Calculated properties

Ba2CuZnO4 in P4/mmm was studied in HISS, where its average DOS within approximately ±0.4 eV of the Fermi level equals 0.074 states/eV per atom.

the hexagonal SnV(10$\bar{1}$0) surface in P6/mmm (thickness t = 12.5 Å) was studied in SCAN+rVV10 (remark: doubtful: it includes the strain energy of another functional's geometry), where its E$_{surf}$ equals 1.70 J m⁻².

the monoclinic H$_{2}$V$_{2}$O$_{5}$(100) surface in C2/m (thickness t = 17.9 Å) was studied in GAM, where its magnetic moment per atom equals 0.22 μB per atom.

rhombohedral Nb$_{3}$N$_{2}$ in R$\bar{3}$c was studied in LDA (VWN), where its calculated E$_{g}$ equals 0.00 eV.